Within r2SCAN+rVV10, TlTaSe2 (space group P-6m2) is found to have an energy of formation of -0.8 eV per atom. Within r2SCAN+rVV10, EuBiGeO6 (space group P312, No. 149) is found to have a largest atomic moment of 5.97 μB, a magnetisation of 0.59 T and a lead of parallel spins over the best other order of 1 meV per magnetic atom.